Simulation summary

Cd2SeS in P-4m2 by DFT (LDA) (remark: doubtful: it includes the strain energy of another functional's geometry) => energy of mixing from CdS and CdSe in the F-43m structure 5.646 meV/atom